DFT results

formula & space group & theory & result \\
\hline
Fe$_{4}$Ni$_{2}$GeSi & P$\bar{4}$m2, No. 115 & r²SCAN & ρλ product along the least favorable axis 10.6 ×10⁻¹⁶ Ω m²; spin polarization of the current 83 % \\
GeTe & R-3m & r2SCAN+rVV10 & ρλ product along the least favorable axis 321 ×10⁻¹⁶ Ω m² \\
Mn$_{3}$Ni$_{2}$ & P4/mmm, No. 123 & r²SCAN & ρλ product along the least favorable axis 20.9 ×10⁻¹⁶ Ω m²; spin polarization of the current 68 % \\
Sr2MgPd3Sb4 & P-4m2 & r²SCAN & ρλ product along the least favorable axis 46.8 ×10⁻¹⁶ Ω m² \\
VMoFe$_{2}$ & P4/mmm, No. 123 & r²SCAN & ρλ product along the least favorable axis 12.6 ×10⁻¹⁶ Ω m²; spin polarization of the current -5 % \\
YAg$_{5}$Ga$_{7}$ & Imm2, No. 44 & r²SCAN & ρλ product along the least favorable axis 18.7 ×10⁻¹⁶ Ω m² \\
CaPtGeSi2 & I4mm & r²SCAN & ρλ product along the least favorable axis 20.1 ×10⁻¹⁶ Ω m² \\
Mg8In2Bi & C2/m & r²SCAN & ρλ product along the least favorable axis 13.4 ×10⁻¹⁶ Ω m² \\
LaMg$_{2}$GeSi & I4mm, No. 107 & r²SCAN & ρλ product along the least favorable axis 27.9 ×10⁻¹⁶ Ω m² \\
Ta$_{2}$WRh & P4/mmm, No. 123 & r²SCAN & ρλ product along the least favorable axis 10.4 ×10⁻¹⁶ Ω m² \\
ZrNb$_{2}$Sn & Cmcm, No. 63 & r²SCAN & ρλ product along the least favorable axis 25.8 ×10⁻¹⁶ Ω m² \\
Ca$_{3}$NiZn$_{3}$ & C2/m, No. 12 & r²SCAN & ρλ product along the least favorable axis 30.0 ×10⁻¹⁶ Ω m² \\
Zr$_{4}$AuC$_{2}$ & Cmcm, No. 63 & r²SCAN & ρλ product along the least favorable axis 42.4 ×10⁻¹⁶ Ω m² \\
YHfAg$_{6}$ & Pmm2, No. 25 & r²SCAN & ρλ product along the least favorable axis 23.5 ×10⁻¹⁶ Ω m² \\
Sc$_{6}$AuAl$_{5}$ & Cmmm, No. 65 & r²SCAN & ρλ product along the least favorable axis 37.2 ×10⁻¹⁶ Ω m² \\
PdZn$_{2}$Al & P4/mmm, No. 123 & r²SCAN & ρλ product along the least favorable axis 10.1 ×10⁻¹⁶ Ω m² \\
LuNi$_{4}$P$_{2}$ & P4$_{2}$/mnm, No. 136 & r²SCAN & ρλ product along the least favorable axis 20.2 ×10⁻¹⁶ Ω m² \\
Sr5ZnGa4 & P4/mmm & r²SCAN & ρλ product along the least favorable axis 22.2 ×10⁻¹⁶ Ω m² \\
Hf$_{5}$GaSn$_{3}$ & P6$_{3}$/mcm, No. 193 & r²SCAN & ρλ product along the least favorable axis 28.9 ×10⁻¹⁶ Ω m² \\
La$_{2}$Rh$_{4}$ZnSb$_{3}$ & P$\bar{4}$m2, No. 115 & r²SCAN & ρλ product along the least favorable axis 52.4 ×10⁻¹⁶ Ω m² \\
Sr$_{2}$MgGa$_{4}$Al$_{3}$ & P$\bar{4}$m2, No. 115 & r²SCAN & ρλ product along the least favorable axis 77.6 ×10⁻¹⁶ Ω m² \\
NbZnGa2 & P4/mmm & r²SCAN & ρλ product along the least favorable axis 11.9 ×10⁻¹⁶ Ω m² \\
Cu$_{7}$Ag & Cmmm, No. 65 & r²SCAN & ρλ product along the least favorable axis 8.10 ×10⁻¹⁶ Ω m² \\
Hf2Rh3Zn2 & C2/m & r²SCAN & ρλ product along the least favorable axis 19.2 ×10⁻¹⁶ Ω m² \\